| Formula | Space group | Functional | Formation energy [eV per atom] |
|---|---|---|---|
| monoclinic rubidium bichromate | P21/c, no. 14 | r²SCAN | -2.03 |
| Y2MgCo9 | R3m | r²SCAN | -0.07 |
| CrNi2Rh3 | Cmmm | r²SCAN | -0.03 |
| Hf2ZrBi | P21/m | r²SCAN | -0.26 |
| CH3NH3InCl3 | Pm | r2SCAN+rVV10 | -0.67 |
| C11H19NO4 | P1, no. 1 | r2SCAN+rVV10 | -0.37 |
| K3HBr2 | P-3m1, no. 164 | r2SCAN+rVV10 | -1.40 |
| Ag2V2O7 | C2/c | r²SCAN | -1.64 |
| intermetallic Hf3WFe8 | R3m, no. 160 | r²SCAN | -0.12 |
| FeRu2(CO)6Cl6·3H2O | P-1, no. 2 | r2SCAN+U+rVV10 | -0.99 |
| silver beryllium fluoride (Ag3BeF5) | I4/mcm, no. 140 | r²SCAN | -1.95 |
| Ce2RhSi3 | P6/mmm | r²SCAN | -0.96 |
| magnesium iron bromide (MgFe2Br8) | C2/m, no. 12 | r2SCAN+U+rVV10 | -0.89 |
| Sc2V4Ge3C3 | C2/c | r²SCAN | -0.64 |
| intermetallic Ba3LaAl8 | R3m, no. 160 | r²SCAN | -0.30 |
| ytterbium lead oxide (Yb3PbO) | Pm-3m, no. 221 | r²SCAN | -1.71 |
| C4H7N3O4S | P21/c, no. 14 | r2SCAN+rVV10 | -0.55 |
| Ba3AgFe2O9 | P-3m1 | r2SCAN+U | -1.88 |
| SrEu2AsCl3 | P4/mmm, no. 123 | r2SCAN+rVV10 | -2.34 |
| dysprosium cobalt boride (Dy5Co2B6) | R-3m, no. 166 | r²SCAN | -0.55 |
| intermetallic BaAlSn3 | Cmcm, no. 63 | r²SCAN | -0.38 |
| CeHoH2I4 | P-6m2, no. 187 | r2SCAN+rVV10 | -1.39 |
| iron molybdenum nitride (Fe3Mo5N8) | C2/m, no. 12 | r²SCAN | -0.43 |
| BaYAuTe3 | C2/m | r2SCAN+rVV10 | -1.36 |